First-principles data

With r²SCAN + spin-orbit coupling, we obtain for Sc4Rh7Ge6 [Im-3m] (r2SCAN structure) a ballistic conductance per area (across the (001) plane) of 0.337 ×10¹⁵ S/m², a ballistic conductance per area (across the (110) plane) of 0.352 ×10¹⁵ S/m² and a ballistic conductance per area (across the (111) plane) of 0.355 ×10¹⁵ S/m².

With transition-state theory on r²SCAN+rVV10, we obtain for the reaction O-H* + HfCl4 → O-HfCl3* + HCl at a full inhibitor layer of 2,2,6,6-tetramethyl-3,5-heptanedione (enol) (bound by Hthd + OH* → C11H19O2* + H2O; 1.4 per nm²), less one molecule per cell, on amorphous SiO2 surface bearing 4.1 OH groups per nm² (1.45 nm² cell, gas at 10 Pa) (remark: not checked against measurements; one patch of a glass that a learned potential made; the slab has a lower form; with estimated vibrations) a log10 of the rate constant of desorption of the gaseous product in s⁻¹ (250 °C) of 12.7 and a log10 of the reaction probability per collision (250 °C) of 0.0.

With HSE06 hybrid DFT, we obtain for Si dangling bond back-bonded to two N and one O near the Si4O5N2/Si(001) interface (4.1 Å into the amorphous Si4O5N2 from interface 1, Fermi level at the VBM of Si, against H2 molecules) (remark: one site in one model; not checked against measurements) a formation energy from the H-passivated site (charge +1) of 0.81 eV, a formation energy from the H-passivated site (charge 0) of 0.70 eV and a formation energy from the H-passivated site (charge -1) of 2.01 eV.

With r²SCAN+rVV10, we obtain for a shorted FeCAP made of (111)-oriented Pca21 Hf0.5Zr0.5O2 and Ru(0001) electrodes (6 cation planes thick, ordered alloy, hcp Ru strained to fit the film, abrupt single-domain model, polarization counted from cubic fluorite, at the interface that the polarization points toward) (remark: not checked against measurements) an areal density of contacts from the film's Hf to the electrode's Ru of 13.3 per nm², a shortest length of contacts from the film's Hf to the electrode's Ru of 3.00 Å and a mean length of contacts from the film's Hf to the electrode's Ru of 3.30 Å.

With transition-state theory on RPBE//r²SCAN+rVV10, we obtain for the reaction Si2H5* → SiH(SiH3)* + H* (decomposition of an adsorbed fragment; the group's H moves to a surface Si atom that is two bonds from its site, and its Si atom bonds to a surface Si atom that is two bonds from its site) at the two atoms of one dimer (Si-Si2H5 and Si-H) on Si(001)-(2×1) with no spectator adsorbates around the reaction site (2.36 nm² cell) (remark: r2SCAN+rVV10 missed its lab check on barriers; a bare dimer is flat rather than buckled in some state; a lower path may exist; other bonds change too) a log10 of the rate constant of crossing the barrier in s⁻¹ (400 °C) of 5.9, a log10 of the rate constant of crossing the barrier in s⁻¹ (600 °C) of 7.8, a log10 of the rate constant of crossing the barrier in s⁻¹ (800 °C) of 9.0 and a log10 of the rate constant of crossing the barrier in s⁻¹ (1000 °C) of 9.8.

With r²SCAN + T-matrix and Boltzmann transport, we obtain for a Sb dopant on a Ga site in alpha-gallium oxide (neutral, 1e20 defects/cm³, 300 K, relaxation-time approximation) (remark: this method missed its lab check) a phonon frequency (below which 50% of the heat is carried) of 2.4 THz and a phonon mean free path (below which 50% of the heat is carried) of 67 nm.

Calculations on diffusion of the Sc vacancy along the Σ5 (210)[001] symmetric tilt grain boundary in L12 Al3Sc with r2SCAN meta-GGA (remark: not checked against measurements) yield a segregation energy from the same defect in bulk Al3Sc (negative if bound) of -0.32 eV.

With r2SCAN meta-GGA, we obtain for the intrinsic stacking fault on the (111) plane of an fcc Cu0.917Ni0.083 random solid solution (without segregation) (remark: this method missed its lab check) a fault energy of 65.4 mJ/m².

With DD-r²SCAN, we obtain for Co on Hf's site in HfZrO4 [Pc] (net spin 3 μB at charge -2 and 2 μB at charge -3) (remark: from an extrapolated curve; such values missed their lab check) a relaxation energy (charge -3, from the geometry of charge -2) of 1.00 eV and a Huang Rhys factor (charge -3, from the geometry of charge -2) of 41.

Calculations on an O atom (bonded to 4 In; 3.67 Å from the defect) at an O vacancy (charge 0; the missing O was bonded to 4 In; nearest metals In at 1.7 Å, In at 2.1 Å, In at 2.5 Å, In at 2.6 Å and Ga at 3.8 Å) in a-In-Ga-O (cation ratio In:Ga = 1:1) with r2SCAN meta-GGA (remark: not checked against measurements; a learned potential made the glass; includes a lasting rearrangement of the glass; with the core hole its sign may differ) yield an initial-state O 1s binding-energy shift (relative to its element's mean in the defect-free film) of 0.18 eV and an initial-state O 1s binding-energy shift (relative to the same atom without the defect) of -0.06 eV.

Calculations on the gas-phase silylation Ni(CH2CHCH2)Cp + SiH2Cl2 → Ni(SiHCl2)Cp + CH3CHCH2 with ωB97M-V//ωB97X-D3(BJ) yield a Eckart tunneling factor at the highest transition state (100 °C) of 1.4, a Eckart tunneling factor at the highest transition state (200 °C) of 1.3, a Eckart tunneling factor at the highest transition state (300 °C) of 1.2 and a Eckart tunneling factor at the highest transition state (400 °C) of 1.1.

Calculations on the removal of one surface atom as ZnF2(g) on HF/wz-ZnO(10-10) adsorption system (1.5 molecules nm⁻², initially bare surface) (1.34 nm² cell) with rev-vdW-DF2//r²SCAN+rVV10 (remark: not checked against measurements; an upper bound) yield a removal energy (at the easiest site found, with any ligands taken from the surface) of 3.26 eV.

Calculations on a Pt antisite on the Al site in Pt2Al3 intermetallic [P-3m1, #164] (the 1a Al site) with r²SCAN + defect scattering theory (remark: not checked against measurements; spin-orbit coupling would change it) yield a residual resistivity in the dilute limit (averaged over directions) of 24.4 μΩ cm per at.%, a residual resistivity in the dilute limit (along a) of 18.3 μΩ cm per at.% and a residual resistivity in the dilute limit (along c) of 36.7 μΩ cm per at.%.

Calculations on a Ni(PF3)4/purge/SiH3CH3/purge thermal ALD cycle for Ni2Si on δ-Ni2Si(100) (Ni-terminated, axes ordered b < a < c) (doses: 10 Pa for 2 s then 100 Pa for 10 s, with 5 s purges) with a mean-field microkinetic model on rev-vdW-DF2 (worse than guessing on published processes) (remark: this model missed its lab check; growth from the precursor alone may be false; saturation is unsure, as dense layers rebuild the surface; no growth of Ni2Si, with solid C favoured; that may be false, as this functional puts deposition too far uphill; not yet steady) yield a net Ni growth per cycle (300 °C) of 0.00 atoms/nm², a net Si growth per cycle (300 °C) of 0.00 atoms/nm², a net Ni growth per cycle (400 °C) of 0.00 atoms/nm² and a net Si growth per cycle (400 °C) of 0.00 atoms/nm².

Calculations on an O atom (bonded to Mo, and to 3 Mo of the surface) of intact adsorbed MoO2Cl2 on bare Mo(110) surface (coverage 0.89 per nm²) with r²SCAN ΔSCF on r²SCAN+rVV10 geometries (remark: not checked against measurements; partly dissociated, with a bond stretched by over 18%; at best metastable, as a reacted form is lower) yield a core-level O 1s binding-energy shift (relative to O bonded to Mo in gaseous MoO2Cl2, after adding the adsorbate-free surface's work function) of -2.98 eV, an initial-state part of the O 1s shift (relative to O bonded to Mo in gaseous MoO2Cl2, after adding the adsorbate-free surface's work function) of -0.05 eV and a final-state (screening) part of the O 1s shift (relative to O bonded to Mo in gaseous MoO2Cl2, after adding the adsorbate-free surface's work function) of -2.93 eV.

Calculations on a Ni dopant on a Ga site in wurtzite gallium nitride (charge -1, spin 1, about C1 symmetry, nucleus: Ga with 4 N at 1.90 to 1.96 Å, 3.17 Å from the atom with the most spin) with PBEsol on HSE06 geometries yield a quadrupole coupling eQVzz/h of ⁶⁹Ga of -12.1 MHz and a net spin on the atom (in its Voronoi cell) of 0.003 electrons.

With RPBE, we obtain for D022 titanium trialuminide (D022 structure) (remark: not checked against measurements) a Fermi surface area summed over both spins of 20.8 Å⁻², a mean Fermi velocity of 5.20 ×10⁵ m/s and a density of states at the Fermi level of 0.437 states/(eV atom).

With PBEsol (partly with r²SCAN force constants) + T-matrix and Boltzmann transport, we obtain for Re on Al's site in wurtzite AlN [P63mc] (charge +2, 2 unpaired electrons, no free-carrier scattering, 1e20 defects/cm³, averaged over directions) (remark: the same calculation in r2SCAN missed its lab check on dopants that give free carriers; leaves out scattering by the defect's spin or reorientation) a lattice thermal conductivity at 300 K (with only the defect's mass change) of 112 W/(m K).

Calculations on Al-terminated L12 Al3Li(100) with a flat, clean surface (primitive surface cell) with r²SCAN + Boltzmann transport (remark: this method missed its lab check on pure metals) yield a diffuseness 1 - p of electron scattering (share of drift momentum lost, 0 if specular) of 0.069, an added resistivity times thickness per surface of a thick film of 1.06 μΩ cm nm, a diffuseness 1 - p of electron scattering (share of drift momentum lost, 0 if specular) (before relaxation) of 0.069 and an added resistivity times thickness per surface of a thick film (if it were fully diffuse) of 15.39 μΩ cm nm.

With r²SCAN+rVV10, we obtain for a parallel H-MoTe2 bilayer switching from AbA BcB to AbA CaC stacking by interlayer sliding (at +2% biaxial strain, sites lettered from the bottom, anions in capitals) (remark: not checked against measurements) an energy of a shear domain wall (Frenkel-Kontorova model) of 0.812 eV/nm, an energy of a tensile domain wall (Frenkel-Kontorova model) of 1.320 eV/nm and a width of a tensile domain wall (Frenkel-Kontorova model) of 5.40 nm.

Calculations on the reaction O-H* + AsH3 → O-AsH2* + H2 on amorphous Al2O3 surface bearing 7.2 OH groups per nm² (1.11 nm² cell) with r²SCAN+rVV10 (remark: one patch of a glass that a learned potential made; the slab has a lower form) yield a Bader charge of the reacting As atom at the transition state of 1.10 e.

Calculations on a Cu dopant on a W site in tungsten mononitride (WN) [Pm-3m, #221] (rich limits set by the pure elements or spontaneous vacancies, ignoring other compounds) with optB86b-vdW on r²SCAN geometries (remark: not checked against measurements) yield a solution energy (W-rich, Cu from bulk Cu) of 3.11 eV and a solution energy (N-rich, Cu from bulk Cu) of 2.02 eV.

With dielectric-dependent range-separated hybrid r²SCAN, we obtain for tin atom replacing tungsten next to a missing sulfur atom in a free-standing 2H-WS2 monolayer a highest stable charge of 1 e and a lowest stable charge of -2 e.

With r²SCAN with a full core hole, we obtain for an O atom (neighbours Ga at 1.82 Å (which has 4 O), Ga at 1.84 Å (5 O), Zn at 2.05 Å (5 O)) in a-InGaZnO (In:Ga:Zn = 1:2:1) (defect-free, quenched sample 3, 1 eV broadening, energy scale calibrated to ZnO's measured peak) (remark: such values missed their lab check; a learned potential made the glass) an onset of the O K-edge absorption (where the cross-section reaches 0.25 Mb) of 532.41 eV, a centroid of the O K-edge absorption (over 528 to 548 eV) of 539.04 eV, a peak energy of the O K-edge absorption (1st of 2 peaks) of 534.6 eV and a peak energy of the O K-edge absorption (2nd of 2 peaks) of 538.7 eV.